1. orthorhombic Sr₂InN (space group Cmcm, No. 63): r2SCAN bulk modulus K 39 GPa
2. tetragonal Nb₇Ga₂₄Pb(001) surface (space group P4/mmm, No. 123): r2SCAN specific surface energy 0.99 J/m2
3. Ta3CoAl2C (space group Fd-3m), (111) surface: r2SCAN Ead of H using r²SCAN -1.26 eV
4. LiCuIn2Te4 (space group I-4): the study of doping limits (r2SCAN, against HSE06's band edges) upper limit of the Fermi level under n-type doping, measured down from the CBM 0.389 eV, p-type pinning level E_pin − E_VBM 0.12 eV